{"compound": "orthorhombic Cd3BeSe2Te2", "space_group": "Pmm2", "method": "r2SCAN", "density [g/cm³]": 5.503, "mean distance to the nearest neighbour [Å]": 2.605, "lattice constant a [Å]": 4.262, "lattice constant b [Å]": 4.305, "mean distance from the Cd site to its 4 nearest neighbours [Å]": 2.728}
{"compound": "trigonal Rh3Mn2Sb", "space_group": "P-3m1", "method": "PBEsol+DMFT", "largest lasting moment of a d shell in the paramagnet [μB]": 3.955, "largest instantaneous moment of a d shell [μB]": 4.051}